Simulation summary

When a sheet of hexagonal indium monotelluride in P63/mmc, no. 194 (1 monolayer) is calculated with PBE+D3(BJ), the electron affinity χ is 3.86 eV.
Measurements on TiO2 (phase not stated) find an electron affinity of 4.1 eV. When the (0 1 0) facet of brookite (titania) (9.2 Å slab) is calculated with DFT-r2SCAN, the electron affinity χ is 5.25 eV.
We ran DFT-PBEsol on a Ge dopant on a B site in a sheet of boron arsenide (1 out of 16) (remark: doubtful) and found that its electron affinity χ is 4.90 eV.
We ran SCAN on the orthorhombic ordered Sn0.5Ge0.5O2 (0 1 0) surface in Cmmm, no. 65 (13.3 Å slab) and found that its electron affinity χ is 6.69 eV.
We ran LAK on the (11-20) surface of B2AsSb in P3m1 (3.6 Å film) and found that its electron affinity χ is 4.17 eV.
We ran DFT-PBEsol on the (11-20) surface of SnGe4SeTe4 in R3m (4.2 Å film) and found that its electron affinity χ is 4.01 eV.
We ran r²SCAN+D4 on a sheet of monoclinic Bi3SbTe6 in Cm, no. 8 (N = 3 layers) (remark: doubtful) and found that its electron affinity χ is 4.47 eV.
Experimentally, PbSe (Fm-3m) has an electron affinity of 4.2 eV. We ran PW91 on the rock-salt lead(II) selenide (0 0 1) surface (12.2 Å slab) and found that its electron affinity χ is 3.56 eV.
When the (100) surface of HfTiO4 in C2 (4.9 Å film) is calculated with HSEsol, the electron affinity χ is 3.67 eV.
We ran DFT-r2SCAN on the defect stannite zinc thiogallate (1 0 1) surface (4.7 Å slab) and found that its electron affinity χ is 3.98 eV.
When the rhombohedral ordered Mg0.5Cd0.5Te (11-20) surface in R3m, no. 160 (4.6 Å slab) is calculated with PBE+D4, the electron affinity χ is 3.20 eV.
We ran PBE+D3(BJ) on the monoclinic KSbO2 (0 0 1) surface in C2/c, no. 15 (4.6 Å slab) and found that its electron affinity χ is 2.21 eV.
When InP (F-43m) is measured, the electron affinity is 4.38 eV (p-type). When the wurtzite indium(III) phosphide (11-20) surface in P63mc, no. 186 (8.4 Å slab) is calculated with WC, the electron affinity χ is 4.01 eV.
When a sheet of MoSSe in P-3m1 (1 layer) is calculated with DFT-PBEsol (remark: doubtful), the electron affinity χ is 3.55 eV.
When the (010) surface of LaSbO4 in Pbcn (12.9 Å film) is calculated with DFT-r2SCAN, the electron affinity χ is 2.00 eV.
When the zinc-blende Si0.5Ge0.5 (1 1 0) surface (21.8 Å thick hydrogen-passivated film) is calculated with DFT-r2SCAN, the electron affinity χ is 3.56 eV.
In the lab, ZrO2 (phase not stated) shows an electron affinity of 2.5 eV. We ran MS2 on the rutile-type zirconium dioxide (1 0 0) surface (9.7 Å slab) and found that its electron affinity χ is 3.40 eV.
When a (110) film of aluminium phosphide (about 10 Å thick, with arsenic in place of the outermost phosphorus) is calculated with DFT-PBE, the electron affinity χ is 4.53 eV.
When the (11-20) surface of CdHgAsI in R3m (4.6 Å film) is calculated with DFT-PBE, the electron affinity χ is 3.56 eV.
We ran PBE+D3(BJ) on a sheet of BiSbTe3 in R3m (2 layers) (remark: doubtful) and found that its electron affinity χ is 4.39 eV.
We ran PBE+D3(BJ) on a sheet of monoclinic Bi2InSbTe6 in Cm, no. 8 (1 monolayer) (remark: doubtful) and found that its electron affinity χ is 4.51 eV.
We ran DFT-PBEsol on a (001) film of ZnWO4 (about 7 Å thick, with S for the outermost O) and found that its electron affinity χ is 4.97 eV.
When the (11-20) surface of SnPbSTe in R3m (6.6 Å film) is calculated with DFT-PBE, the electron affinity χ is 3.98 eV.
Experimentally, SnSe2 (P-3m1) has an electron affinity of 5.18 eV (n-type). When a sheet of 1T-tin(IV) selenide (N = 2 layers) is calculated with PBE+D3, the electron affinity χ is 5.56 eV.